PBEsol ΔSCF on r²SCAN+rVV10 geometries run on pristine platinum (111) substrate, O atom (bonded to Mo) of intact adsorbed MoO2Cl2, adsorbed at an areal density of 0.94/nm² (remark: its lab check passed, but had no case like this; partly dissociated, with a bond stretched by over 18%) finished: O 1s core-level binding energy relative to EF (calibrated against one experimental peak) = 529.69 eV
HSE06 ΔSCF on r²SCAN geometries run on monoclinic hafnium oxide (P21/c, no. 14), Ti-for-Hf substitution next to a C-for-O substitution, charge -2, on the O site with 4 Hf at 2.14 to 2.25 Å, atom: Ti with 1 C at 1.91 Å and 6 O at 2.00 to 2.44 Å, part of the defect (remark: such values missed their lab check, which had only other elements) finished: Ti 2p core-level binding energy shift relative to substitutional Ti on the Hf site in charge state 0 = -2.72 eV
r²SCAN run on amorphous In-Ga-Zn oxide (In:Ga:Zn = 1:1:4), Zn atom (bonded to 4 O; 3.42 Å from the defect) at an O vacancy holding one H (charge +1; as H on metal; the missing O was bonded to 1 In and 2 Zn; nearest metals Zn at 1.7 Å, Zn at 1.7 Å, Zn at 2.8 Å, In at 3.0 Å and In at 3.3 Å) (remark: not checked against measurements; a learned potential made the glass; includes a lasting rearrangement of the glass; without the cell's charged background, about 0.2 eV higher per unit of positive charge; with the core hole its sign may differ) finished: initial-state ΔBE(Zn 1s) vs. the Zn mean in the defect-free film = -0.12 eV, initial-state Zn 1s core-level shift (CLS) from the same atom's binding energy in the pristine structure = -0.40 eV
HISS run on V_Si close to the interface between nitrided SiO2 and the polar faces of 4H-SiC, 3.8 Å into the 4H-SiC from interface 2, the C face, (000-1), of 4H-SiC against nitrided SiO2, at a site bonded to 4 C (remark: one site in one model; a metastable level in HSE06; the defect moves or rebonds away from this site; its rebonding leaves an atom further out short of a bond; the same calculation in HSE06 missed its lab check) finished: ε(+1/0) − E_VBM, 4H-SiC = 2.56 eV
r²SCAN + one-dimensional multiphonon theory with HSE06 coupling run on InGaZnO4 (IGZO) (P2/m, no. 10), W-for-In substitution next to a Hf-for-In substitution, ordered cation sublattice, on the In site of 6 O neighbours (2.19 Å mean bond length) and the In site of 6 O neighbours (2.19 Å mean bond length), net spin 1 μB at +3, 2 μB at +2, in a metastable state at +3 (remark: the pair isn't bound at some charges; from an extrapolated curve; other routes probably dominate; such values missed their lab check badly, and real capture can be far faster) finished: direct NMP electron capture cross section, 300 K, charge state +3 = 1.6e-16 cm²
RPBE//rev-vdW-DF2 run on TaF5 on Si-terminated TaSi2(10-12) with 17.7 Ta atoms per nm² preadsorbed, in-plane cell area 1.53 nm² (remark: the same calculation in rev-vdW-DF2 missed its lab check on clean surfaces; an adsorbed state may be short-lived; the layer has a lower arrangement that the search missed) finished: binding energy to the surface (negative if bound) = -3.52 eV, ΔE_ads relative to the clean surface (positive = weaker adsorption) = -3.58 eV
r²SCAN+rVV10 run on clean TiN(100) slab, surface N atom (bonded to 5 Ti, and to Si of the adsorbate; 0.2 Å above the adsorbate-free surface's top heavy atom) beside reacted SiH3Cl (split into SiH3 (on N and Ti) and Cl (on Ti)), adsorbed at an areal density of 0.86/nm² (remark: other products may be lower) finished: shortest N-Ti bond distance = 2.24 Å, maximum bond distance r_max(N–Ti) = 2.28 Å, N–Si bond length to the adsorbate = 1.74 Å
G0W0@ωB97X-D3(BJ)//ωB97X-D3(BJ) run on gaseous FeI2(CO), name: carbonyldiiodoiron (remark: not checked against measurements) finished: BE of occupied level 7 (levels counted from the highest, degeneracies grouped) = 10.5 eV, BE of occupied level 8 (levels counted from the highest, degeneracies grouped) = 10.6 eV, BE of occupied level 9 (levels counted from the highest, degeneracies grouped) = 10.9 eV, BE of occupied level 10 (levels counted from the highest, degeneracies grouped) = 11.5 eV, BE of occupied level 11 (levels counted from the highest, degeneracies grouped) = 12.4 eV, BE of occupied level 12 (levels counted from the highest, degeneracies grouped) = 13.1 eV
PBEsol run on interstitial O at the Σ7 (21-30) twin boundary in WC-type TaN, one solute atom per 0.90 nm² (remark: not checked against measurements; the cut leaves faces that lie above the crystal's plain ones) finished: effect of solute on work of separation, per solute atom, Rice-Wang (positive = cohesion-enhancing, negative = embrittling), ground-state solute site on either fracture surface = -1.84 eV
rev-vdW-DF2 run on clean rutile TiO2(110), ordered monolayer of the sulfonic acid C12H26O3S (R-SO3H → RSO3* + H*, R = dodecyl, H* on a surface anion), surface density 3.49 molecules per nm², 2 in each cell (remark: not checked against measurements; sensitive to the slab's thickness) finished: monolayer formation energy per molecule from the uncoated substrate and the vapor (negative values favorable) = -2.84 eV, monolayer formation energy per unit area from the uncoated surface and the gas (negative if favourable) = -9.9 eV/nm²
RPBE//rev-vdW-DF2 run on the reaction Ti(C6H6)2(g) + 2 SiH3CH3(g) → TiSi2(s) + C6H6(g) + 4 C2H2(g) + 5 H2(g) (remark: this method missed its lab check, putting depositions too far uphill) finished: electronic reaction energy ΔEr = 8.49 eV, free energy of reaction, ΔGr, at 200 °C and a partial pressure of 1 bar for each gas = 3.20 eV, free energy of reaction, ΔGr, at 300 °C and a partial pressure of 1 bar for each gas = 2.26 eV, free energy of reaction, ΔGr, at 400 °C and a partial pressure of 1 bar for each gas = 1.30 eV
binary-encounter-Bethe (BEB) theory on G0W0 levels//ωB97X-D3(BJ) run on gaseous Sb(CF3)3, name: tris(trifluoromethyl)antimony (remark: not checked against measurements) finished: total cross section for ionization by electron impact at 12 eV = 0.0968 Å², total cross section for ionization by electron impact at 15 eV = 0.686 Å², total cross section for ionization by electron impact at 20 eV = 2.82 Å², total cross section for ionization by electron impact at 30 eV = 8.35 Å², total cross section for ionization by electron impact at 50 eV = 14.5 Å², total cross section for ionization by electron impact at 70 eV = 17.1 Å²
LDA run on rutile TiO2 with 2 Ti replaced by Sc and 1 oxygen vacancy in a supercell of 24 formula units, lowest-energy configuration found, relaxed to zero stress, space group P1, parent rutile axes with a ≤ b (remark: not checked against measurements; the cell is polar, so this may be a frozen ferroelectric's response; undoped rutile TiO2 comes out much too soft; includes local shifts around the defects) finished: point-charge polarization with formal ionic charges = 1.6 μC cm⁻²
BEEF-vdW on rev-vdW-DF2 geometries run on bare Rh(111), ordered monolayer of the carboxylic acid C12H24O3 (R-COOH → RCOO* + ½ H2, R = 11-hydroxyundecyl), 4.02 molecules per nm², 1 per cell (remark: this kind of calculation missed its lab check; such changes were mostly too negative) finished: WF shift vs. uncoated substrate = -1.72 eV
HSE06-D3(BJ) on r²SCAN+rVV10 geometries run on a bilayer of GaSe-type Ga2SSe (Se-Ga-Ga-S from the bottom) on ZrS2 in AbC BaaB stacking, sites lettered from the bottom, anions in capitals, strained to a common lattice (remark: not checked against measurements) finished: dipole potential step (upper vacuum relative to lower vacuum) = -231.0 mV
B3LYP-D4/C-PCM run on the second transition state in the aqueous cleavage of the Sc-O bond of ScCl2(H2O)-OSc(OH)2(H2O) (a cluster model of Sc2O3) by F⁻, 3 further explicit waters, etchant at 1 mol/L, a path on which the metal first binds the new group; at this point: Sc-O breaks and H transfer finished: scandium–oxygen separation along the bond to the leaving group = 2.490 Å, imaginary-mode frequency νi (magnitude) = 750 cm-1
HSE06 on r²SCAN geometries run on amorphous In-Ga-Zn oxide (In:Ga:Zn = 3:2:1), O atom (bonded to 3 In and 1 Zn; 2.85 Å from the defect) at an O vacancy (charge +2; the missing O was bonded to 1 In, 1 Ga and 1 Zn; nearest metals In at 2.2 Å, Ga at 2.5 Å, Zn at 2.7 Å, Zn at 2.7 Å and In at 3.5 Å) (remark: such values missed their lab check; a learned potential made the glass) finished: ¹⁷O quadrupole coupling constant (C_Q) = 3.43 MHz
rev-vdW-DF2//r²SCAN+rVV10 run on (0001) facet of LaF3, ligand transfer F* + TaCl5 → Cl* + TaFCl4, which hands Cl to a top La atom (originally bonded to 9 F), surface area of 1.33 nm² per cell (remark: r2SCAN+rVV10 missed its lab check on barriers; a higher saddle may lie on the way; a lower path may exist; other bonds change too; the saddle may be that of another motion) finished: barrier height measured from the adsorbed state = 0.61 eV, transition-state energy vs. reactants at infinite separation = -0.93 eV, reverse activation barrier relative to the adsorbed products = 1.06 eV, max_(i<j) (Ej − Ei) along the reaction path, including desorption = 1.61 eV
PBEsol run on Bi substituting for Au at the Σ7 (321)[-111] symmetric tilt grain boundary in fcc Au, one Bi atom per 0.32 nm² of boundary, pulled along its normal at 0 K with the lateral lattice held, 44-site bicrystal 5.1 Å across at its narrowest with boundaries 12 Å apart, strain counted from the clean bicrystal's length, tension positive finished: normal component of stress at 0% extension = -4.0 GPa, normal component of stress at 3% extension = 1.6 GPa, normal component of stress at 6% extension = 5.8 GPa, normal component of stress at 9% extension = 8.4 GPa, normal component of stress at 12% extension = 9.7 GPa, normal component of stress at 12.75% extension = 10.0 GPa
HSE06 run on Si dangling bond back-bonded to three C atoms near the Al2O3/4H-SiC(0001) interface, 0.8 Å into the 4H-SiC from interface 1, the Si face, (0001), of 4H-SiC against Al2O3, total charge 0, reaction: Si• + NH3 → Si-NH2 + H (remark: one path at one site in one model; an end point may not be fully relaxed; the path dips below its start; not checked against measurements) finished: reaction energy, ΔE = -0.44 eV
r²SCAN run on c-indium oxide, Se-for-O substitution, spin state with total moment 0 μB for defect charge +6 and 1 μB for defect charge +5 (remark: it has rearranged away from the named sites; one charge is never the lowest (negative U); an unsure charge correction; one vibration describes it poorly; from an extrapolated curve; such values missed their lab check) finished: mean number of phonons emitted (Huang–Rhys factor) on relaxing in charge state +6 from the charge +5 geometry = 36, mean number of phonons emitted (Huang–Rhys factor) on relaxing in charge state +5 from the charge +6 geometry = 56
HSE06//r²SCAN+rVV10 run on hexagonal La2O3(0001) surface, bare to begin with, after 5.8 O per nm² were each replaced by 2 F, surface area of 1.20 nm² per cell (remark: a rebuilt layer, which a real surface needn't reach; the slab may be too thin) finished: vacuum potential energy step change from the unmodified surface, relative to the deep-slab potential = -0.34 eV
DD-PBE0 on HSE06 geometries run on β-Si3N4 (P63/m), interstitial Rh, charge +2, spin 1/2, about Ci symmetry, nucleus: Si with 4 N at 1.70 to 1.78 Å, 2.81 Å from the atom with the most spin, mean of 2 alike finished: net spin within the atom's Voronoi cell = 0.000 electrons
r²SCAN on HSE06 geometries run on zincblende gallium phosphide, interstitial H atom next to an O-for-P substitution, charge +1, spin 1/2, about Cs symmetry, nucleus: O with 1 H at 0.99 Å and 2 Ga at 2.03 to 2.04 Å, part of the defect, 3.17 Å from the atom with the most spin (remark: this charge is never the stable one; in a test radical the isotropic part was over 25% off the all-electron value) finished: isotropic hyperfine interaction with the oxygen-17 nucleus = -120 MHz, anisotropic ¹⁷O hyperfine coupling constant b (A∥ = a + 2b) = -11.7 MHz